CdB₂O₄ (I4/m), -3.6% [001] uniaxial strain
functional: DFT (r2SCAN)
calculated band gap: 3.09 eV

Cd2Hg4S5Se (P3m1)
functional: DFT-PBEsol
calculated band gap: 0.00 eV

MnB4 (Immm), +2.4% biaxial strain in the (100) plane, other dimensions held
functional: v2-sregTM
density of states within about 0.2 eV of the Fermi level: 0.121 states/eV per atom
spin polarisation near the Fermi level: -17.71 %
largest spin moment on one atom: 0.634 μB

Zr₃Pd₂NiAl₃ (P6̄2m), -1% [112̄0] uniaxial strain
functional: DFT-PBEsol
calculated band gap: 0.00 eV